Simulation summary

## an isolated pair of neutral Kr and Xe atoms, lowest electronic state found, spin-unrestricted
scalar-relativistic r2SCAN results
⟨S^2⟩ at 0.3 Å separation: 2.01
⟨S^2⟩ at 0.35 Å separation: 2.01
⟨S^2⟩ at 0.4 Å separation: 0.00
⟨S^2⟩ at 0.45 Å separation: 2.00
⟨S^2⟩ at 0.5 Å separation: 2.01
⟨S^2⟩ at 0.6 Å separation: 6.02

## an isolated pair of neutral Cr and Rb atoms, lowest electronic state found, spin-unrestricted
scalar-relativistic r2SCAN results
⟨S^2⟩ at 1.2 Å separation: 3.76
⟨S^2⟩ at 1.3 Å separation: 3.77
⟨S^2⟩ at 1.4 Å separation: 3.79
⟨S^2⟩ at 1.5 Å separation: 8.77
⟨S^2⟩ at 1.6 Å separation: 8.79
⟨S^2⟩ at 1.8 Å separation: 8.83

## an isolated pair of neutral Cs and W atoms, lowest electronic state found, spin-unrestricted
scalar-relativistic r2SCAN results
⟨S^2⟩ at 2.6 Å separation: 8.82
⟨S^2⟩ at 2.8 Å separation: 8.83

## isolated Ar⁰–Tc⁰ atom pair, lowest electronic state found, unrestricted calculation
scalar-relativistic r2SCAN results
⟨S^2⟩ at 0.6 Å separation: 0.76
⟨S^2⟩ at 0.7 Å separation: 0.76
⟨S^2⟩ at 0.8 Å separation: 0.75
⟨S^2⟩ at 0.9 Å separation: 0.75
⟨S^2⟩ at 1 Å separation: 3.76
⟨S^2⟩ at 1.1 Å separation: 3.76

## isolated N⁰–Pb⁰ atom pair, lowest electronic state found, unrestricted calculation
scalar-relativistic r2SCAN results
⟨S^2⟩ at 0.5 Å separation: 0.76
⟨S^2⟩ at 0.6 Å separation: 0.76
⟨S^2⟩ at 0.7 Å separation: 0.75
⟨S^2⟩ at 0.8 Å separation: 0.75
⟨S^2⟩ at 0.9 Å separation: 0.75
⟨S^2⟩ at 1 Å separation: 0.75

## isolated Be⁰–Pd⁰ atom pair, lowest electronic state found, unrestricted calculation
scalar-relativistic r2SCAN results
⟨S^2⟩ at 0.125 Å separation: 2.00
⟨S^2⟩ at 0.15 Å separation: 2.00
⟨S^2⟩ at 0.2 Å separation: 2.00
⟨S^2⟩ at 0.25 Å separation: 0.00
⟨S^2⟩ at 0.3 Å separation: 0.00
⟨S^2⟩ at 0.35 Å separation: 0.00

## an isolated pair of neutral He and Cd atoms, lowest electronic state found, spin-unrestricted
scalar-relativistic r2SCAN results
⟨S^2⟩ at 0.07 Å separation: 2.01
⟨S^2⟩ at 0.1 Å separation: 2.00
⟨S^2⟩ at 0.125 Å separation: 2.00
⟨S^2⟩ at 0.15 Å separation: 2.00
⟨S^2⟩ at 0.2 Å separation: 2.00
⟨S^2⟩ at 0.25 Å separation: 2.00

## isolated P⁰–Cs⁰ atom pair, lowest electronic state found, unrestricted calculation
scalar-relativistic r2SCAN results
⟨S^2⟩ at 0.6 Å separation: 2.01
⟨S^2⟩ at 0.7 Å separation: 6.01
⟨S^2⟩ at 0.8 Å separation: 6.02
⟨S^2⟩ at 0.9 Å separation: 6.02
⟨S^2⟩ at 1 Å separation: 6.02
⟨S^2⟩ at 1.1 Å separation: 0.00

## isolated Si⁰–Cl⁰ atom pair, lowest electronic state found, unrestricted calculation
scalar-relativistic r2SCAN results
⟨S^2⟩ at 0.4 Å separation: 3.76
⟨S^2⟩ at 0.45 Å separation: 3.76
⟨S^2⟩ at 0.5 Å separation: 3.76
⟨S^2⟩ at 0.6 Å separation: 0.75
⟨S^2⟩ at 0.7 Å separation: 0.75
⟨S^2⟩ at 0.8 Å separation: 0.75

## isolated O⁰–Sb⁰ atom pair, lowest electronic state found, unrestricted calculation
scalar-relativistic r2SCAN results
⟨S^2⟩ at 0.2 Å separation: 0.76
⟨S^2⟩ at 0.25 Å separation: 0.76
⟨S^2⟩ at 0.3 Å separation: 0.76
⟨S^2⟩ at 0.35 Å separation: 0.76
⟨S^2⟩ at 0.4 Å separation: 3.76
⟨S^2⟩ at 0.45 Å separation: 3.76

## isolated H⁰–Rh⁰ atom pair, lowest electronic state found, unrestricted calculation
scalar-relativistic r2SCAN results
⟨S^2⟩ at 0.25 Å separation: 0.00
⟨S^2⟩ at 0.3 Å separation: 2.00
⟨S^2⟩ at 0.35 Å separation: 2.00
⟨S^2⟩ at 0.4 Å separation: 2.00
⟨S^2⟩ at 0.45 Å separation: 2.00
⟨S^2⟩ at 0.5 Å separation: 2.00

## isolated F⁰–Cr⁰ atom pair, lowest electronic state found, unrestricted calculation
scalar-relativistic r2SCAN results
⟨S^2⟩ at 1.5 Å separation: 8.76